Calculated properties

Q: What does DFT (r2SCAN) give for Ca4IrO6 (space group R-3c, rhombohedral)?
A: The highest mode slope is 4.7 cm-1/GPa, the highest mode Gruneisen parameter is 0.87, the least Gruneisen parameter of modes from 50 cm-1 is 0.61 and the bulk modulus is 119 GPa.

Q: What does DFT (r2SCAN) give for Nb2Ir2GaSb (space group I-42d) (remark: without LO-TO splitting)?
A: The highest zone-center phonon is 257 cm⁻¹.